At the r²SCAN level, Sc2Ni2In (Cmmm) shows a permittivity at 633 nm (ε1) of -0.74 and a permittivity at 633 nm (ε2) of 14.
According to r²SCAN, NiPd3 (Pm-3m) has a permittivity at 633 nm (ε1) of -19 and a permittivity at 633 nm (ε2) of 19.
At the r²SCAN level, MgPd6Au2 (P4_2/mnm) shows a permittivity at 633 nm (ε1) of -9.6 and a permittivity at 633 nm (ε2) of 17.
At the r²SCAN level, CaMg14Zr (P-6m2) shows a permittivity at 633 nm (ε1) of -22 and a permittivity at 633 nm (ε2) of 18.
At the r²SCAN level, Ni6Zn2B (Fm-3m) shows a permittivity at 633 nm (ε1) of -10 and a permittivity at 633 nm (ε2) of 18.
According to r²SCAN+rVV10, Y8As3PSe3 (R-3m) has a permittivity at 633 nm (ε1) of 1.2 and a permittivity at 633 nm (ε2) of 3.6.
At the r²SCAN+rVV10 level, LaSc2Te4 (Cmcm) shows a permittivity at 633 nm (ε1) of 12 and a permittivity at 633 nm (ε2) of 2.4.
According to r²SCAN, EuPdTeO6 (P312) has a permittivity at 633 nm (ε1) of 5.2 and a permittivity at 633 nm (ε2) of 0.18.